{"compound": "HgZn₂S₃", "space_group": "No. 44", "method": "GGA-PBEsol", "remark": "without LO-TO splitting", "highest Γ-point phonon frequency [cm⁻¹]": 329}
{"compound": "CoSn₂", "space_group": "No. 140", "system": "+1.5% uniaxial strain along [110]", "method": "CHGNet 0.3.0 (machine-learned potential)", "elastic strain energy [meV per atom]": 0.375, "uniaxial stress (tension positive) [GPa]": 0.440}